According to DD-r2SCAN, an interstitial Ru atom (Ru_{i}) in diamond cubic Si (most stable configuration of each charge state) has a V_rel (q = 0) of 2.5 Å³, a rate of change of formation energy with (001) in-plane biaxial tensile strain at charge 0 of -20 meV/% and a dE_f/dε (uniaxial stress ∥ [110], tensile ε > 0, q = 0) of -9 meV/%.
At the hybrid DFT (HSE06) level, an interstitial Na atom (Na_{i}) in hafnon (HfSiO4) (lowest-energy structure on the migration pathway) (remark: not checked against measurements) shows a defect relaxation volume in charge state +1 at EF = E_VBM of 8.1 Å³ and a relaxation volume (charge state +1, electron reservoir at the CBM) of 12.1 Å³.
At the DD-r2SCAN level, the complex formed by a vacant O site and a substitutional C impurity at the O site (VO–CO) in bixbyite In2O3 (most stable configuration of each charge state) (remark: not checked against measurements) shows a V_rel (q = 0) of 8.5 Å³, a minimum dE_f/dε over defect orientations for biaxial tensile strain in the (001) plane, charge state 0 of -165 meV/%, a maximum dE_f/dε over defect orientations for biaxial tensile strain in the (001) plane, charge state 0 of -50 meV/%, a lowest slope of formation energy vs. tensile strain among defect orientations, uniaxial stress along [110], charge 0 of -67 meV/% and a dE_f/dε for uniaxial stress ∥ [110] (ε > 0 in tension, q = 0, max. over orientations) of -7 meV/%.
According to DFT (r2SCAN), a substitutional Bi dopant in cubic aluminium (Al) (Fm-3m) has a ΔV_rel, 216-site supercell of 20.2 Å³ and a minimum interatomic distance between the defect atom and Al of 2.96 Å.
According to hybrid DFT (HSE06), Ta on Ga's site in beta-Ga2O3 (C2/m) (in its lowest form at each charge) (remark: not checked against measurements) has a defect relaxation volume in charge state +2 at EF = E_VBM of 6.1 Å³, a relaxation volume (charge state +2, electron reservoir at the CBM) of 20.9 Å³, a rate of change of the formation energy with equibiaxial tensile strain in (001), charge +2, Fermi level at the top of the valence band of -82 meV/% and a formation energy change per unit tensile strain under [100] uniaxial stress, q = +2, EF at the valence band maximum of 3 meV/%.
At the DFT (r2SCAN) level, a C self-interstitial (C_{i}) in 4H-SiC (most stable configuration of each charge state) (remark: not checked against measurements) shows a defect relaxation volume in charge state +2 at EF = E_VBM of 11.4 Å³, a relaxation volume (charge state +2, electron reservoir at the CBM) of 12.1 Å³, a rate of change of the formation energy with equibiaxial tensile strain in (001), charge +2, Fermi level at the top of the valence band of -380 meV/%, a lowest slope of formation energy vs. tensile strain among defect orientations, uniaxial stress along [100], charge +2, Fermi level at the valence band maximum of -177 meV/% and an upper limit over orientations of the formation energy vs. tensile strain slope, uniaxial stress along [100], charge +2, Fermi energy at the valence band edge of -103 meV/%.
At the hybrid DFT (HSE06) level, an As-on-Al antisite defect (AsAl) in B3 AlAs (most stable configuration of each charge state) (remark: not checked against measurements) shows a V_rel (q = 0) of 8.8 Å³, a rate of change of formation energy with (001) in-plane biaxial tensile strain at charge 0 of -43 meV/% and a dE_f/dε (uniaxial stress ∥ [110], tensile ε > 0, q = 0) of -21 meV/%.
According to DFT (r2SCAN), the complex formed by O on a lattice site and O on a lattice site (OC–OC) in cubic C (Fd-3m, #227) (most stable configuration of each charge state) (remark: the spin is unsure) has a V_rel (q = 0) of 6.1 Å³, a minimum dE_f/dε over defect orientations for biaxial tensile strain in the (001) plane, charge state 0 of -440 meV/%, a maximum dE_f/dε over defect orientations for biaxial tensile strain in the (001) plane, charge state 0 of -45 meV/%, a lowest slope of formation energy vs. tensile strain among defect orientations, uniaxial stress along [110], charge 0 of -272 meV/% and a dE_f/dε for uniaxial stress ∥ [110] (ε > 0 in tension, q = 0, max. over orientations) of 126 meV/%.